Computed values

1. Pt$_2$Pd$_3$Cu [#123], (110) face, 7.8 Å film: r²SCAN+SOC (remark: doubtful: it includes the strain energy of another functional's geometry) surface energy per unit area 1.84 J m-2
2. Mg$_2$SnSiP$_4$ [#82], (100) face, 14.5 Å film: vdW-DF-cx (remark: doubtful: it includes the strain energy of another functional's geometry) surface energy per unit area 1.07 J m-2
3. Mg$_5$Bi [#155], (10$\bar{1}$0) face, 9.6 Å film: r²SCAN+D3(BJ)-ATM (remark: doubtful: it includes the strain energy of another functional's geometry) surface energy per unit area 0.72 J m-2
4. FeCo$_3$Ge [#63], (001) face, 4.0 Å film: MS-B86bl (remark: doubtful: it includes the strain energy of another functional's geometry) surface energy per unit area 2.02 J m-2
5. AgTeSe$_4$ [#13], (110) face, 7.9 Å film: HSE06 hybrid DFT (remark: doubtful: it includes the strain energy of another functional's geometry) surface energy per unit area 0.01 J m-2
6. Ti$_2$VC [#194], (11$\bar{2}$0) face, 5.9 Å film: DFT (PBEsol) surface energy per unit area 2.38 J m-2
7. Au$_2$Ag [#63], (100) face, 10.2 Å film: OFR2 (remark: doubtful: it includes the strain energy of another functional's geometry) surface energy per unit area 1.10 J m-2
8. SrMg2PtSi [I4mm], (100) surface, 8.8 Å film: r²SCAN+D3(BJ) surface energy per unit area 1.27 J m-2
9. Ti$_3$AsSe$_3$ [#176], (10$\bar{1}$0) face, 8.5 Å film: HSEsol (remark: doubtful: it includes the strain energy of another functional's geometry) surface energy per unit area 0.98 J m-2
10. InAuAs$_2$ [#12], (010) face, 7.4 Å film: optB86b-vdW (remark: doubtful: it includes the strain energy of another functional's geometry) surface energy per unit area 0.79 J m-2
11. SrCuSF [#129], (100) face, 9.7 Å film: r²SCAN+D4 surface energy per unit area 0.82 J m-2
12. MgTi5 [P-6m2], (11-20) surface, 4.4 Å film: r2SCAN meta-GGA surface energy per unit area 1.77 J m-2
13. Mg$_3$N$_2$ [#167], (11$\bar{2}$0) face, 8.1 Å film: PBEsol+D3(BJ) (remark: doubtful: it includes the strain energy of another functional's geometry) surface energy per unit area 2.11 J m-2
14. TaNb$_{10}$ [#12], (110) face, 9.6 Å film: r²SCAN+SOC (remark: doubtful: it includes the strain energy of another functional's geometry) surface energy per unit area 2.54 J m-2
15. Au3In5Sb [Imm2], (010) surface, 20.9 Å film: WC (remark: doubtful: it includes the strain energy of another functional's geometry) surface energy per unit area 0.71 J m-2
16. V$_3$Cr$_3$Ge$_2$ [#155], (10$\bar{1}$0) face, 3.8 Å film: PET-OMat-S (machine-learned potential) surface energy per unit area 2.22 J m-2
17. Mg2Zn3SSe4 [Cm], (010) surface, 8.1 Å film: HSE06 hybrid DFT surface energy per unit area 0.42 J m-2
18. V5Ga3 [I-4m2], (100) surface, 9.1 Å film: N12 (remark: doubtful: it includes the strain energy of another functional's geometry) surface energy per unit area 2.38 J m-2
19. Ti$_6$CuGa$_2$ [#189], (10$\bar{1}$0) face, 12.6 Å film: PET-MAD-S 1.6 (machine-learned potential) surface energy per unit area 2.21 J m-2
20. Sc2HfIr2 [P-3m1], (11-20) surface, 6.7 Å film: HSE06 hybrid DFT (remark: doubtful: it includes the strain energy of another functional's geometry) surface energy per unit area 1.81 J m-2
21. LaAu$_3$As$_2$ [#2], (100) face, 8.4 Å film: DFT (PBEsol) surface energy per unit area 0.72 J m-2
22. KBr3 [R-3m], (10-10) surface, 10.7 Å film: HSE06 hybrid DFT surface energy per unit area 0.11 J m-2
23. Ba$_2$Rh [#164], (11$\bar{2}$0) face, 4.4 Å film: HSE06 hybrid DFT (remark: doubtful: it includes the strain energy of another functional's geometry) surface energy per unit area 0.27 J m-2
24. W$_3$Mo$_2$ [#69], (010) face, 6.7 Å film: DFT (PBEsol) surface energy per unit area 3.47 J m-2